When FeGa (space group P6/mmm) is calculated with HSE, the average DOS within approximately ±0.2 eV of the Fermi level is 0.317 states/eV per atom, the degree of spin polarisation around EF is -30.80 % and the maximum site-projected spin moment is 2.757 μ_B. When Ag2GeLa2Mg2Si3 (space group C2) is calculated with HSE, the average DOS within approximately ±0.2 eV of the Fermi level is 0.352 states/eV per atom. When GaIrRhZn (space group F-43m) (biaxially strained by -3% in the (110) plane) is calculated with r²SCAN, the average DOS within approximately ±0.2 eV of the Fermi level is 0.228 states/eV per atom, the mean carrier speed at the Fermi energy is 9.645 10⁵ m/s, the E_strained − E_unstrained is 34.37 meV/atom and the mean in-plane stress (negative in compression) is -14.60 GPa. We ran HSE12s on Al3Ti4 (space group I4/mmm) (lattice parameters set to V4Al3 values) and found that its average DOS within approximately ±0.2 eV of the Fermi level is 0.677 states/eV per atom. When Ca2Ni3 (space group P-3m1) is calculated with r²SCAN, the average DOS within approximately ±0.2 eV of the Fermi level is 0.806 states/eV per atom. We ran DFT-LDA on tungsten dioxide (space group Fm-3m) (+1% biaxial (001) strain at constant perpendicular cell length) and found that its average DOS within approximately ±0.2 eV of the Fermi level is 1.397 states/eV per atom, its mean carrier speed at the Fermi energy is 2.100 10⁵ m/s, its E_strained − E_unstrained is 3.900 meV/atom and its mean in-plane stress (negative in compression) is 7.033 GPa. We ran r²SCAN on GaMgPd2 (space group P4/mmm) and found that its average DOS within approximately ±0.2 eV of the Fermi level is 0.373 states/eV per atom, its isotropically averaged Drude plasma energy is 7.619 eV, its basal-plane Drude plasma energy ħω_p is 7.698 eV, its c-axis unscreened plasma energy is 7.458 eV, its product of resistivity and electron mean free path, averaged over directions is 8.343 10⁻¹⁶ Ω m² and its ρλ figure of merit for basal-plane transport is 7.952 10⁻¹⁶ Ω m². When CGe3Si2 (space group P3m1) (biaxially strained by -1% in the (10-10) plane) is calculated with GFN1-xTB (tight binding), the average DOS within approximately ±0.2 eV of the Fermi level is 0.130 states/eV per atom, the E_strained − E_unstrained is 0.633 meV/atom and the mean in-plane stress (negative in compression) is -0.391 GPa. We ran r²SCAN on SrCuGa (space group P4/nmm) (on the lattice of SrRhGa) and found that its average DOS within approximately ±0.2 eV of the Fermi level is 0.669 states/eV per atom, its isotropically averaged Drude plasma energy is 4.348 eV, its basal-plane Drude plasma energy ħω_p is 5.007 eV, its c-axis unscreened plasma energy is 2.563 eV, its product of resistivity and electron mean free path, averaged over directions is 14.10 10⁻¹⁶ Ω m² and its ρλ figure of merit for basal-plane transport is 10.69 10⁻¹⁶ Ω m². We ran r²SCAN on AlAu2Y (space group Fm-3m) (lattice parameters set to ZrAu2Al values) and found that its average DOS within approximately ±0.2 eV of the Fermi level is 0.382 states/eV per atom and its mean carrier speed at the Fermi energy is 8.340 10⁵ m/s. We ran HSE on HgPtTi (space group P4/nmm) and found that its average DOS within approximately ±0.2 eV of the Fermi level is 0.508 states/eV per atom. We ran r²SCAN on AlMoNiRu (space group F-43m) and found that its average DOS within approximately ±0.2 eV of the Fermi level is 0.989 states/eV per atom, its mean carrier speed at the Fermi energy is 2.245 10⁵ m/s, its degree of spin polarisation around EF is -57.63 % and its maximum site-projected spin moment is 0.675 μ_B. When Ag4Sn (space group C2/m) is calculated with DFT-LDA, the average DOS within approximately ±0.2 eV of the Fermi level is 0.277 states/eV per atom. When AlNZr2 (space group R-3m) (lattice parameters set to Zr2InN values) is calculated with r²SCAN, the average DOS within approximately ±0.2 eV of the Fermi level is 0.398 states/eV per atom and the mean carrier speed at the Fermi energy is 4.513 10⁵ m/s. We ran HSE on AgMgZn (space group Imma) and found that its average DOS within approximately ±0.2 eV of the Fermi level is 0.240 states/eV per atom. When CoF6Y (space group R-3) (lattice parameters set to InCoF6 values) is calculated with r²SCAN (remark: doubtful: the run may have ended in a false, metastable or unconverged electronic or spin state), the average DOS within approximately ±0.2 eV of the Fermi level is 0.676 states/eV per atom and the degree of spin polarisation around EF is -100 %. We ran AM05 on Nb2Pt3 (space group Immm) and found that its average DOS within approximately ±0.2 eV of the Fermi level is 0.574 states/eV per atom. When CSi5 (space group I-4m2) (under an applied pressure of 10 GPa) is calculated with GFN1-xTB (tight binding), the average DOS within approximately ±0.2 eV of the Fermi level is 0.077 states/eV per atom. We ran DFT-LDA on AlCaCu (space group P4/nmm) (lattice parameters set to CaPtAl values) and found that its average DOS within approximately ±0.2 eV of the Fermi level is 0.525 states/eV per atom. We ran r2SCAN+SOC on CaSi4Sr (space group I-4m2) and found that its average DOS within approximately ±0.2 eV of the Fermi level is 0.271 states/eV per atom. When AsBaRh2 (space group R-3m) (lattice parameters set to BaRh2Sb values) is calculated with r²SCAN, the average DOS within approximately ±0.2 eV of the Fermi level is 0.380 states/eV per atom, the mean carrier speed at the Fermi energy is 4.171 10⁵ m/s, the isotropically averaged Drude plasma energy is 3.108 eV, the basal-plane Drude plasma energy ħω_p is 3.772 eV, the c-axis unscreened plasma energy is 0.726 eV and the product of resistivity and electron mean free path, averaged over directions is 28.56 10⁻¹⁶ Ω m². We ran DFT-LDA on VNbN2 (space group Pmm2) and found that its average DOS within approximately ±0.2 eV of the Fermi level is 0.141 states/eV per atom. When AlCaCoSi2 (space group I-4m2) is calculated with mBEEF, the average DOS within approximately ±0.2 eV of the Fermi level is 0.513 states/eV per atom. We ran GGA-PBEsol on F6FeNb (space group Fm-3m) and found that its average DOS within approximately ±0.2 eV of the Fermi level is 0.602 states/eV per atom, its degree of spin polarisation around EF is -100 %, its Voigt–Reuss–Hill shear modulus is 28.80 GPa, its VRH Young's modulus is 77.72 GPa, its single-crystal elastic constant C11 is 182.9 GPa and its single-crystal elastic constant C12 is 37.36 GPa.